First-principles data

Hf₀.₇₆₂Mo₀.₂₃₈S₂ (space group P-3m1, No. 164), random alloy | r2SCAN+rVV10 | average magnitude of the local Mo spin moment (atomic spheres): 0.72 Bohr magnetons
Mo₀.₆₅Ru₀.₃₅S₂ (space group R3m, No. 160), random alloy | r2SCAN+rVV10 | average magnitude of the local Mo spin moment (atomic spheres): 0.10 Bohr magnetons | average magnitude of the local Ru spin moment (atomic spheres): 0.08 Bohr magnetons
Y₀.₇₅La₀.₂₅CoO₃ (space group Pnma, No. 62), random alloy | r2SCAN+U | average magnitude of the local Co spin moment (atomic spheres): 2.90 Bohr magnetons | average magnitude of the local O spin moment (atomic spheres): 0.05 Bohr magnetons
Ni₀.₁₂₅Mg₀.₈₇₅WO₄ (space group P2/c, No. 13), random alloy | r2SCAN+U | average magnitude of the local Ni spin moment (atomic spheres): 1.71 Bohr magnetons
Mn₀.₅Ca₁.₅SiO₄ (space group Pnma, No. 62), random alloy | r2SCAN+U | average magnitude of the local Mn spin moment (atomic spheres): 4.27 Bohr magnetons
Ni0.75Ag2.25Pt (space group Pm-3m), random alloy | r2SCAN meta-GGA | average magnitude of the local Ni spin moment (atomic spheres): 0.98 Bohr magnetons | average magnitude of the local Pt spin moment (atomic spheres): 0.09 Bohr magnetons
Pb0.75Ni0.25S (space group Fm-3m), random alloy | r2SCAN+rVV10 (remark: The cell didn't keep the structure that is given, since its atoms lie 0.40 Å (rms) from their sites, so its values are those of a distorted form) | average magnitude of the local Ni spin moment (atomic spheres): 1.23 Bohr magnetons | average magnitude of the local S spin moment (atomic spheres): 0.07 Bohr magnetons
Fe₀.₂₅Mn₀.₇₅Si (space group P2₁3, No. 198), random alloy | r2SCAN meta-GGA | average magnitude of the local Fe spin moment (atomic spheres): 1.43 Bohr magnetons | average magnitude of the local Mn spin moment (atomic spheres): 2.13 Bohr magnetons | average magnitude of the local Si spin moment (atomic spheres): 0.11 Bohr magnetons
Y0.25Ca0.75TiO3 (space group Pnma), random alloy | r2SCAN+U | average magnitude of the local Ti spin moment (atomic spheres): 0.18 Bohr magnetons
Nb₁.₅Mo₀.₅O₅ (space group C2/c, No. 15), random alloy | r2SCAN meta-GGA | average magnitude of the local Mo spin moment (atomic spheres): 0.41 Bohr magnetons
NiTaSbO₆ (space group P4₂/mnm, No. 136), random alloy | r2SCAN+U | average magnitude of the local Ni spin moment (atomic spheres): 1.71 Bohr magnetons
Fe₁.₇₅In₀.₂₅O₃ (space group R-3c, No. 167), random alloy | r2SCAN+U | average magnitude of the local Fe spin moment (atomic spheres): 3.90 Bohr magnetons
CaV₀.₅Rh₀.₅O₃ (space group Pnma, No. 62), random alloy | r2SCAN+U | average magnitude of the local Rh spin moment (atomic spheres): 0.07 Bohr magnetons | average magnitude of the local V spin moment (atomic spheres): 0.11 Bohr magnetons
LaV₀.₈₇₅Sc₀.₁₂₅O₃ (space group P2₁/c, No. 14), random alloy | r2SCAN+U | average magnitude of the local V spin moment (atomic spheres): 1.49 Bohr magnetons
Mo₀.₂₅V₀.₇₅O₂ (space group P4₂/mnm, No. 136), random alloy | r2SCAN+U | average magnitude of the local V spin moment (atomic spheres): 1.00 Bohr magnetons | average magnitude of the local Mo spin moment (atomic spheres): 0.86 Bohr magnetons | average magnitude of the local O spin moment (atomic spheres): 0.06 Bohr magnetons
Co₀.₇₅Zn₀.₂₅Pt (space group P4/mmm, No. 123), random alloy | r2SCAN meta-GGA | average magnitude of the local Co spin moment (atomic spheres): 2.21 Bohr magnetons | average magnitude of the local Pt spin moment (atomic spheres): 0.29 Bohr magnetons
Ga₀.₉₃₃Mo₀.₀₆₇As (space group F-43m, No. 216), random alloy | r2SCAN meta-GGA | average magnitude of the local Mo spin moment (atomic spheres): 1.22 Bohr magnetons
NiTi₀.₅Mn₀.₅O₃ (space group R-3, No. 148), random alloy | r2SCAN+U | average magnitude of the local Ni spin moment (atomic spheres): 1.67 Bohr magnetons | average magnitude of the local Mn spin moment (atomic spheres): 2.54 Bohr magnetons | average magnitude of the local O spin moment (atomic spheres): 0.07 Bohr magnetons
Ni₀.₃₇₅Cu₀.₆₂₅WO₄ (space group P2/c, No. 13), random alloy | r2SCAN+U | average magnitude of the local Cu spin moment (atomic spheres): 0.69 Bohr magnetons | average magnitude of the local Ni spin moment (atomic spheres): 1.70 Bohr magnetons
V₀.₅Zr₀.₅N (space group Fm-3m, No. 225), random alloy | r2SCAN meta-GGA | average magnitude of the local V spin moment (atomic spheres): 1.53 Bohr magnetons
Bi₁.₅Cr₀.₅Te₃ (space group R-3m, No. 166), random alloy | r2SCAN+rVV10 | average magnitude of the local Cr spin moment (atomic spheres): 3.27 Bohr magnetons | average magnitude of the local Te spin moment (atomic spheres): 0.07 Bohr magnetons
Cr0.75Ti0.25N (space group Fm-3m), random alloy | r2SCAN meta-GGA | average magnitude of the local Cr spin moment (atomic spheres): 2.31 Bohr magnetons | average magnitude of the local Ti spin moment (atomic spheres): 0.23 Bohr magnetons
CaV₀.₃₇₅Sn₀.₆₂₅O₃ (space group Pnma, No. 62), random alloy | r2SCAN+U | average magnitude of the local V spin moment (atomic spheres): 0.78 Bohr magnetons
Ni₀.₆₂₅Zn₀.₃₇₅TiO₃ (space group R-3, No. 148), random alloy | r2SCAN+U | average magnitude of the local Ni spin moment (atomic spheres): 1.69 Bohr magnetons